r2SCAN+rVV10//rev-vdW-DF2 predicts that H2O adsorbed on Si-terminated IrSi(011) (axes b < a < c) precovered with 5.1 OH per nm² (1.57 nm² cell) (remark: the same calculation in rev-vdW-DF2 missed its lab check on clean surfaces) has an E_ad (negative = bound) of -0.79 eV.

DD-r2SCAN + one-dimensional multiphonon theory with HSE06 coupling predicts that Hf_In-V_Ga in monoclinic IGZO in P2/m, #10 (ordered cation arrangement, at the In site with 6 O nearest neighbours, mean distance 2.19 Å, net magnetization 1 μB in charge state -1 and 0 μB in charge state -2) (remark: depends on where the coupling is taken; such values missed their lab check badly, and real capture can be far faster) has a direct multiphonon-emission cross section for conduction-band electron capture at 300 K, q = -1 of 8.2e-18 cm².

r2SCAN on HSE06 geometries gives F_O-Hf_Y in cubic yttrium oxide in Ia-3, #206 (charge -2, spin 1, on the Y site with 6 O at a mean 2.28 Å, about C1 symmetry, nucleus: Y with 6 O at 2.23 to 2.39 Å, 3.8 Å from the atom with the most spin) a N↑ − N↓ in the atom's Voronoi cell of 0.138 electrons.

G0W0@ωB97X-D3(BJ)//ωB97X-D3(BJ) gives gaseous CoCp(C2H4) (name: (cyclopentadienyl)(ethylene)cobalt) (remark: not checked against measurements) a vertical ionization energy from occupied level 25 (counted from the HOMO, degenerate levels as one) of 22.1 eV, a vertical ionization energy from occupied level 26 (counted from the HOMO, degenerate levels as one) of 24.2 eV and a vertical ionization energy from occupied level 27 (counted from the HOMO, degenerate levels as one) of 26.6 eV.

DFT-r2SCAN predicts that an O atom (bonded to 1 In, 1 Ga and 2 Zn; 2.94 Å from the defect) at interstitial H (charge +1; as a hydroxyl; nearest metals Zn at 2.3 Å, Zn at 2.4 Å, Ga at 2.5 Å, Zn at 2.6 Å and Ga at 2.7 Å) in amorphous In-Ga-Zn oxide (In:Ga:Zn = 1:3:6) (remark: such values missed their lab check; a learned potential made the glass; the sign means little, as η is near 1) has a ¹⁷O QCC (C_Q) of -2.78 MHz and an electric-field-gradient (EFG) asymmetry η of 0.93.

r2SCAN+rVV10//rev-vdW-DF2 predicts that Al-terminated NiAl(100) with an adlayer of NO (periodic surface cell of 1.0 square nanometres) (remark: not checked against measurements; may be too high, as it was run without spin) has a ΔE_ads per adsorbate (mean, 1.0 nm^-2, negative = exothermic) of -4.09 eV, a ΔE_ads per adsorbate (mean, 3.0 nm^-2, negative = exothermic) of -3.98 eV and a ΔE_ads per adsorbate (mean, 6.0 nm^-2, negative = exothermic) of -3.97 eV.

harmonic transition-state theory on RPBE//rev-vdW-DF2 predicts that the reaction Si2H6* → SiH3SiH2* + H* on Si-terminated Mo3Si(110) precovered with 3.7 N(CH3)2 per nm² (1.35 nm² cell) (remark: the layer rearranges into a higher form than its reference, and a lower one may exist; an adsorbate has partly split; an adsorbed state may be short-lived; the saddle has no imaginary mode on a rigid slab; the search may have missed a lower arrangement of the layer) has a 200 °C forward rate constant, log10(k/s⁻¹) of 11.5, a 300 °C forward rate constant, log10(k/s⁻¹) of 11.7 and a 400 °C forward rate constant, log10(k/s⁻¹) of 11.9.

DFT-r2SCAN predicts that Pt on Si's site in β-Si3N4 in P63/m (charge -2) (remark: the ground state's spin is unsure) has a Bader charge of one N atom 1.9 Å from the defect center of -1.93 e, a q_Bader(N) for one atom 2.0 Å from the defect center (lower of 2 distinct values at this distance) of -1.99 e, a Bader charge of one N atom 2.0 Å from the defect center (higher value of the 2 types at that distance) of -1.90 e, a Bader charge of one N atom 2.3 Å from the defect center of -2.17 e, a Bader charge of one Si atom 2.4 Å from the defect center of 3.06 e and a Bader charge of one Si atom 2.9 Å from the defect center of 3.08 e.

rev-vdW-DF2 predicts that the HCHO* → HCO* + H* step on the (0001) facet of Ru precovered with 1.3 COD per nm² (1.59 nm² cell, cod: 1,5-cyclooctadiene) (remark: this method missed its lab check on clean surfaces' barriers; any barrier to entering the layer is left out) has a transition-state energy relative to the gas-phase reactant of -1.19 eV.

r2SCAN+rVV10 with HSE06 band edges gives Sr_Sb in antimonselite (antimony selenide) (Wyckoff position 4c, coordinated by 6 Se at an average distance of 2.95 Å) (remark: this method missed its lab check) a (+/-) CTL above the VBM of 0.29 eV and a (+/-) CTL below the CBM of 1.12 eV.

LAK on r2SCAN geometries gives a Ga atom (bonded to 4 O; 3.56 Å from the defect) at an O vacancy (charge +2; the missing O was bonded to 1 In, 1 Ga and 1 Zn; nearest metals Ga at 2.2 Å, In at 2.5 Å, Zn at 2.6 Å, In at 3.1 Å and Ga at 3.5 Å) in amorphous In-Ga-Zn oxide (In:Ga:Zn = 3:2:1) (remark: such values missed their lab check; a learned potential made the glass; the sign means little, as η is near 1) a C_Q (e²qQ/h) of ⁷¹Ga of 20.6 MHz.

RPBE//rev-vdW-DF2 gives the reaction CH3CH(CH3)OH* → CH3CH(CH3)O* + H* on Mo(110) precovered with 1.7 C6H6 per nm² (1.75 nm² cell) (remark: any barrier to entering the layer is left out) a transition-state energy relative to the gas-phase reactant of 0.56 eV.

optB86b-vdW on r2SCAN geometries predicts that Ni diffusion via vacancies in cubic nickel disilicide in Fm-3m, #225 (self-diffusion) (remark: not checked against measurements; activation energies built on it missed their lab check) has a 3D migration barrier of 2.98 eV.

rev-vdW-DF2 predicts that an ordered monolayer of the carboxylic acid C19H38O2 (R-COOH → RCOO* + H*, R = octadecyl, H* on a surface anion) on bare tetragonal SrTiO3(001), TiO2-ended (packing density 4.95 molecules/nm², 3 per supercell) (remark: this kind of calculation missed its lab check) has a monolayer thickness d between the uppermost atoms of the uncoated substrate and of the molecules, neglecting H of 22.4 angstrom.

DFT-r2SCAN predicts that RuSi in Pm-3m (in shear on (110) along [001], other stresses relaxed) has an ε_⊥ (normal to the slip plane) at shear strain γ = 1.4% of 0.0 %, an ε_⊥ (normal to the slip plane) at shear strain γ = 3.5% of 0.0 %, an ε_⊥ (normal to the slip plane) at shear strain γ = 7% of 0.3 % and an ε_⊥ (normal to the slip plane) at shear strain γ = 10.5% of 1.0 %.

HSE06 on r2SCAN+rVV10 geometries gives Ge-doped orthorhombic Pbcn Hf0.75Zr0.25O2 with 6.25% of cation sites doped (zero pressure, one Hf23Zr7Ge2O64 SQS) (remark: not checked against measurements) a HOMO offset relative to the polar orthorhombic Pca2_1 phase, with levels aligned at the anions of -0.34 eV and a conduction band minimum relative to that of the polar Pca21 phase (aligned at the anions) of -0.07 eV.

HSE06 on r2SCAN geometries gives a Zn atom (bonded to 5 O; to 4 O without the defect; 3.13 Å from the defect) at an O vacancy (charge 0; the missing O was bonded to 2 In and 2 Zn; nearest metals In at 1.4 Å, Zn at 1.7 Å, In at 2.6 Å, Zn at 2.7 Å and Zn at 3.0 Å) in a-In-Zn-O (cation ratio In:Zn = 1:1) (remark: such values missed their lab check; a learned potential made the glass; it may ionize in a larger cell) a C_Q(⁶⁷Zn) of -21.6 MHz.

LAK on r2SCAN geometries predicts that a Zn atom (bonded to 5 O; to 4 O without the defect; 3.19 Å from the defect) at interstitial H (charge -1; as a hydroxyl; nearest metals Ga at 2.5 Å, Zn at 2.6 Å, Zn at 2.8 Å, Zn at 2.8 Å and Ga at 3.1 Å) in a-Ga-Zn-O (cation ratio Ga:Zn = 1:1) (remark: such values missed their lab check; a learned potential made the glass; metals trap two of the electrons; includes a lasting rearrangement of the glass) has a C_Q(⁶⁷Zn) of 24.4 MHz.

DFT-r2SCAN gives Mg_Ga-O_P in 3C-gallium phosphide (charge -2, Cs symmetry, atom: the defect's O, with 2 Ga and 1 Mg as neighbours) an ω_E (stiffest axis, all other atoms clamped) of 536 1/cm, a second-highest vibrational wavenumber from the single-atom partial Hessian (all other atoms frozen) of 448 1/cm and an Einstein-oscillator wavenumber ν̃_E for one atom vibrating along its axis of smallest force constant in an otherwise rigid lattice of 218 1/cm.

a mean-field microkinetic model on rev-vdW-DF2 (worse than guessing on published processes) gives an AB thermal ALD cycle for Ni on Ni(111) with A = Ni(Me-amd)2 and B = Si2H6 (doses: 10 Pa for 2 s then 100 Pa for 10 s, with 5 s purges, Me-amd: N,N'-dimethylacetamidinate) (remark: this model missed its lab check; the model has no sink for the precursor's carbon, so any that stays limits growth; no growth of Ni, with solid SiC favoured; that may be false, as this functional puts deposition too far uphill) a net Ni loading per cycle at T = 100 °C of 0.00 atoms/nm², a net Ni loading per cycle at T = 200 °C of 0.00 atoms/nm², a net Ni loading per cycle at T = 300 °C of 0.00 atoms/nm² and a net Ni loading per cycle at T = 400 °C of 0.00 atoms/nm².

RPBE//rev-vdW-DF2 gives the reaction AlF2* → AlF* + F* on Rh(100) (remark: this method puts whole depositions too far uphill) an energy of reaction with all species adsorbed separately of 0.56 eV.

r2SCAN+rVV10 on rescaled r2SCAN geometries gives B migration by the interstitial mechanism in Zr in P63/mmc (remark: the same calculation in r2SCAN missed its lab check on diffusivities) a migration energy for three-dimensional diffusion excluding zero-point energy of 1.63 eV and a ZPE-corrected 3D migration barrier (ZPE from r2SCAN) of 1.60 eV.

DFT-HSE06 gives Ca_Ga-Ca_Ga in wurtzite gallium nitride in P63mc, #186 (charge -1, spin 1/2, about Cs symmetry, nucleus: N with 2 Ga at 1.91 Å and 2 Ca at 2.24 to 2.29 Å, with the most spin) an isotropic hyperfine parameter A_iso of ¹⁴N of 22.4 MHz, a nitrogen-14 anisotropic hyperfine parameter (A∥ − a)/2 of 37.4 MHz, a ¹⁴N nuclear quadrupole coupling constant of 5.27 MHz, an EFG asymmetry (V_xx − V_yy)/V_zz of 0.64, a N↑ − N↓ in the atom's Voronoi cell of 0.821 electrons and an integrated s spin density inside the atomic PAW sphere of 0.018 electrons.

PBEsol on HSE06 geometries predicts that Cl_O-F_i in monoclinic zirconia (charge -1, spin 1/2, on the O site with 3 Zr at a mean 2.09 Å, about C1 symmetry, nucleus: Zr with 7 O at 2.05 to 2.28 Å, 5.63 Å from the atom with the most spin) (remark: hardly checked against measurements for such a metal; much of the isotropic part may be the PAW potential's error; the isotropic part is numerically unsure by about 3 MHz; the orbital term is left out, and may be large; the isotropic part lacks core polarization) has an isotropic hyperfine parameter a for zirconium-91 of -6.09 MHz.